First-principles data

Within DFT (PBE), ordered CuIn₀.₅Al₀.₅S₂ (I4̄) (+2% biaxial strain in the (001) plane, other dimensions held) is found to have an avg. NN distance r_NN of 2.354 Å, a shortest Cu nearest-neighbour distance of 2.358 Å and a maximum distance from Cu to its first-shell neighbors of 2.382 Å.
Within DFT (PBEsol), an atomically thin sheet of SiS₂ (silicon(IV) sulfide) is found to have an avg. NN distance r_NN of 2.155 Å, a vertical distance between the top and bottom atoms of 2.714 Å, a lattice parameter a of 3.349 Å and a mean bond length between the Si site and its 4 nearest neighbours of 2.155 Å.
Within DFT (PBE), Pt₂Ge (Pnma) (on the lattice of Co2Ge) is found to have an avg. NN distance r_NN of 2.356 Å and a mean bond length between the Pt site and its 13 nearest neighbours of 2.601 Å.
Within DFT (r2SCAN), BeSeO₄ (beryllium selenate) (I4̄) (on the lattice of BeSO4) is found to have an avg. NN distance r_NN of 1.614 Å and a mean bond length between the Se site and its 4 nearest neighbours of 1.638 Å.
Within DFT (PBE), ordered Sn₀.₂₅Ge₀.₇₅ (P3m1) (+1.5% shear strain between [1-100] and [0001]) is found to have an avg. NN distance r_NN of 2.549 Å, a shortest Sn nearest-neighbour distance of 2.624 Å and a maximum distance from Sn to its first-shell neighbors of 2.694 Å.
Within DFT (PBEsol), BaSrTi2O6 (Fm-3m) (+1.5% uniaxial strain along [111], other dimensions held) is found to have an avg. NN distance r_NN of 2.140 Å, a shortest Sr nearest-neighbour distance of 2.785 Å and a maximum distance from Sr to its first-shell neighbors of 2.813 Å.
InZnScO₄ (R3m) (+3% shear strain between [0001] and [11-20]) was studied in DFT (PBEsol), where its avg. NN distance r_NN equals 2.024 Å, its shortest O nearest-neighbour distance equals 1.958 Å and its maximum distance from O to its first-shell neighbors equals 2.239 Å.
Within DFT (PBE), a sheet of MnBiSbS4 is found to have an avg. NN distance r_NN of 2.661 Å, a vertical distance between the top and bottom atoms of 9.531 Å, a lattice parameter a of 3.900 Å and a mean first-shell distance ⟨R⟩ for the S site of 2.714 Å.